Computed values

We ran rev-vdW-DF2 on the formation of one gas-phase Cd2Cl4 molecule from 2 formula units of solid CdCl2 (layered structure, space group R-3m, 1 formula unit per primitive cell) (remark: this method missed its lab check on differences between like compounds) and found that its change in zero-point energy on sublimation is -3.4 kJ/mol.
We ran rev-vdW-DF2 on solid Ti(C8H11)Br3 (C8H11 has SMILES Cc1cc[c-](C)c1C) (molecular crystal, space group P-1, 2 formula units per primitive cell) (remark: this method missed its lab check on differences between like compounds) and found that its change in zero-point energy on sublimation is -1.4 kJ/mol.